Relaxed structures from a DFT study of the aqueous half-reaction [Ni(NH3)4(H2O)2]³⁺ + e⁻ ⇌ [Ni(NH3)4(H2O)2]²⁺

They can include metastable forms and fragments. Learned potentials proposed many of the starting structures.

A dissolved species (16 H, 4 N, 1 Ni and 2 O atoms, charge +3, doublet), relaxed in B3LYP-D4 in a continuum of water:
23
pbc="F F F"
Ni -0.006 -0.029 0.007
N -0.792 -1.486 -1.024
H -0.345 -2.385 -0.818
H -0.717 -1.34 -2.036
H -1.788 -1.563 -0.789
N 0.819 1.394 1.055
H 0.156 1.737 1.759
H 1.655 1.054 1.545
H 1.11 2.194 0.484
N 0.248 -1.271 1.487
H 1.067 -1.859 1.297
H 0.402 -0.801 2.385
H -0.566 -1.884 1.604
N -0.3 1.204 -1.475
H -0.477 2.161 -1.152
H 0.53 1.221 -2.077
H -1.103 0.932 -2.052
O -1.996 0.412 0.795
O 1.97 -0.594 -0.742
H 1.968 -0.986 -1.632
H -2.022 0.554 1.757
H 2.609 0.137 -0.795
H -2.424 1.198 0.416

A dissolved species (16 H, 4 N, 1 Ni and 2 O atoms, charge +3, quartet), relaxed in B3LYP-D4 in a continuum of water:
23
pbc="F F F"
Ni -0.057 -0.175 0.014
N 1.997 -0.057 0.329
H 2.344 -1.017 0.426
H 2.49 0.386 -0.453
H 2.224 0.452 1.189
N -2.099 0.156 0.019
H -2.4 0.655 0.862
H -2.431 0.671 -0.802
H -2.543 -0.769 0.022
N 0.076 -0.101 -2.039
H -0.031 0.849 -2.407
H 0.979 -0.458 -2.368
H -0.655 -0.679 -2.467
N 0.073 1.923 0.127
H -0.738 2.374 -0.306
H 0.113 2.202 1.113
H 0.914 2.268 -0.345
O -0.31 -0.462 2.102
O -0.105 -2.162 -0.074
H -0.383 0.347 2.637
H 0.18 -2.692 -0.839
H 0.375 -0.998 2.538
H -0.015 -2.713 0.724

A dissolved species (18 H, 4 N, 1 Ni and 3 O atoms, charge +3, quartet), relaxed in B3LYP-D4 in a continuum of water:
26
pbc="F F F"
Ni -0.018 -0.096 -0.025
N 2.044 0.066 -0.297
H 2.287 0.763 -1.008
H 2.539 0.306 0.567
H 2.393 -0.84 -0.617
N -0.633 0.078 1.957
H 0.145 0.291 2.588
H -1.35 0.799 2.083
H -1.035 -0.816 2.249
N 0.491 2.036 0.549
H 1.146 2.028 1.335
H -0.364 2.528 0.82
H 0.919 2.509 -0.251
N -1.155 1.086 -1.307
H -1.833 1.661 -0.799
H -1.677 0.471 -1.935
H -0.582 1.708 -1.886
O 0.148 -1.225 -1.908
O 0.679 -2.057 0.688
O -1.865 -1.306 -0.034
H 0.558 -0.766 -2.661
H 0.672 -2.035 -1.785
H 1.275 -2.059 1.456
H -0.081 -2.603 0.95
H -2.693 -0.85 0.193
H -2.011 -1.675 -0.922

A dissolved species (14 H, 4 N, 1 Ni and 1 O atoms, charge +3, quartet), relaxed in B3LYP-D4 in a continuum of water:
20
pbc="F F F"
Ni 0.014 0.008 -0.076
N -1.887 -0.121 -0.635
H -2.273 -1.012 -0.292
H -2.439 0.649 -0.24
H -1.965 -0.103 -1.659
N 0.911 1.778 -0.155
H 0.285 2.518 0.183
H 1.747 1.755 0.445
H 1.204 1.995 -1.116
N 0.818 -0.774 -1.75
H 1.842 -0.803 -1.69
H 0.484 -1.732 -1.908
H 0.568 -0.215 -2.575
N 0.739 -1.377 1.15
H 1.747 -1.486 0.978
H 0.273 -2.27 0.94
H 0.587 -1.146 2.137
O -0.889 0.88 1.705
H -1.514 0.297 2.172
H -0.253 1.16 2.387

A dissolved species (16 H, 4 N, 1 Ni and 2 O atoms, charge +3, quartet), relaxed in B3LYP-D4 in a continuum of water:
23
pbc="F F F"
Ni 0.097 -0.061 0.092
N 0.673 1.912 0.194
H -0.094 2.555 -0.023
H 1.006 2.14 1.137
H 1.439 2.114 -0.456
N -1.709 0.459 -0.849
H -2.22 -0.405 -1.051
H -1.552 0.964 -1.726
H -2.289 1.051 -0.246
N -1.01 0.057 1.84
H -0.39 -0.217 2.61
H -1.355 1.003 2.028
H -1.809 -0.584 1.835
N 0.744 -0.316 -1.871
H 1.704 -0.674 -1.833
H 0.172 -0.992 -2.387
H 0.75 0.565 -2.394
O -0.44 -2.115 0.087
O 1.833 -0.609 0.901
H 0.008 -2.674 -0.571
H 2.112 -1.541 0.854
H -0.305 -2.574 0.934
H 2.634 -0.056 0.896

A dissolved species with 12 outer waters (40 H, 4 N, 1 Ni and 14 O atoms, charge +3, doublet), relaxed in B3LYP-D4 in a continuum of water:
59
pbc="F F F"
Ni 0.058 0.575 0.26
N -0.929 -0.719 -0.811
H -0.507 -1.65 -0.778
H -0.973 -0.432 -1.803
H -1.884 -0.8 -0.457
N 1.053 1.907 1.29
H 0.41 2.486 1.838
H 1.72 1.48 1.938
H 1.581 2.522 0.655
N 0.489 -0.77 1.61
H 1.505 -0.922 1.637
H 0.199 -0.416 2.531
H 0.019 -1.677 1.466
N -0.393 1.972 -1.024
H -1.222 2.487 -0.697
H 0.389 2.637 -1.113
H -0.591 1.586 -1.959
O -1.779 0.947 1.424
O 1.912 0.063 -0.749
H 1.886 -0.829 -1.188
H -1.539 1.006 2.386
H 2.253 0.677 -1.444
H -2.21 1.801 1.169
O -0.836 0.441 -3.477
H -1.516 0.35 -4.16
H -0.003 0.078 -3.863
O -2.591 -1.475 4.493
H -3.365 -1.286 5.045
H -2.935 -1.521 3.57
O 2.142 3.46 -1.009
H 2.46 2.917 -1.761
H 2.234 4.383 -1.287
O -0.116 -3.904 -1.118
H -0.542 -3.741 -0.241
H -0.844 -4.084 -1.731
O 1.868 -2.299 -2.047
H 1.154 -2.911 -1.731
H 2.694 -2.804 -1.996
O -3.163 -1.429 1.785
H -4.053 -1.46 1.404
H -2.806 -0.532 1.584
O 3.553 -0.396 1.442
H 3.141 -0.202 0.571
H 4.174 -1.119 1.27
O -2.741 3.257 0.392
H -3.671 3.284 0.116
H -2.602 4.075 0.897
O -1.143 -3.233 1.323
H -1.154 -3.876 2.047
H -1.948 -2.674 1.448
O -0.907 0.592 3.924
H -0.818 1.259 4.62
H -1.521 -0.102 4.276
O 2.889 1.516 -2.868
H 3.847 1.398 -2.957
H 2.484 0.844 -3.47
O 1.616 -0.544 -4.152
H 1.719 -1.28 -3.501
H 1.851 -0.911 -5.018
